DFT results

| formula | symmetry | case | functional | average volume per atom [A^3/atom] |
|---|---|---|---|---|
| trigonal Cd4S3Se | #156 | (0001) in-plane biaxial strain of -1.5% | PET-OMat-S (machine-learned potential) | 26.6 |